DFT results

[hybrid DFT (HSE06)] Na2BeGeTe4 (space group I-4): calculated E_g (direct) = 2.10 eV, bandgap calculated with spin–orbit coupling (SOC) = 1.41 eV, calculated SOC-corrected minimum direct gap = 2.05 eV
[DFT (r2SCAN)] orthorhombic Au6ZrSc (space group Pmm2, No. 25): average net Bader charge per Sc atom = 1.73 e, average net Bader charge per Zr atom = 1.88 e, average net Bader charge per Au atom = -0.60 e
[DFT (r2SCAN)] Ca7TiN6 (space group Ibam): d_NN(Ti–N) = 1.93 angstrom, d_NN(Ca–N) = 2.38 angstrom
[r²SCAN+rVV10] Hg3ZnTe4 (space group I-42m): Pugh's ductility index (B/G) = 2.91, longitudinal sound velocity v_L = 2.98 km/s, transverse elastic wave velocity v_t = 1.45 km/s, Debye sound velocity v_D = 1.63 km/s, Debye temp. = 151 K, lower limit of lattice thermal conductivity = 0.32 W m-1 K-1
[DFT (r2SCAN)] monoclinic VTiLa2S6 (space group P21/c, No. 14): energy separation to the next valence band of the same spin = 0.01 eV
[DFT (r2SCAN)] cubic GaAuV6 (space group Pm-3, No. 200): absolute local spin moment on V including SOC = 1.09 μ_B
[r²SCAN+U+rVV10] triclinic CrInSbF6 (space group P1, No. 1): average electron effective mass = 1.20 mₑ
[r²SCAN+rVV10 shifted to the HSE06 gap] AlHCl4 (space group C2/c): RI (long-wavelength limit) = 1.70, high-frequency dielectric constant = 2.88, 589 nm refractive index = 1.72, long-wavelength Δn = 0.152, birefringence (λ = 589 nm) = 0.161, Abbe no. = 48